We ran GW (G₀W₀@HSE06) on Zn3S2Se [Imm2] and found that its computed bandgap energy is 3.47 eV.
When BaMgPdCd [Cm] is calculated with HSE12s, the computed bandgap energy is 0.00 eV.
When MgIrZn2 [P4/mmm] is calculated with HISS, the computed bandgap energy is 0.00 eV.
When Rb2ScInBr6 [R3] (on the lattice of K2ScInBr6) is calculated with HSEsol+SOC, the computed bandgap energy is 3.02 eV.
We ran GW (G₀W₀@r2SCAN) on ordered Cd0.25Zn0.5Hg0.25Se0.75Te0.25 [Cm] and found that its computed bandgap energy is 0.90 eV.
When Zr2PdAs3 [P-4m2] is calculated with HSE06, the computed bandgap energy is 0.00 eV.
We ran LDA on Cs2K2ZnBi2 [R-3m] and found that its computed bandgap energy is 0.32 eV.
When SrAuCuSi2 [I-4m2] (-1.6% uniaxial strain along [001]) is calculated with HSE06, the computed bandgap energy is 0.00 eV.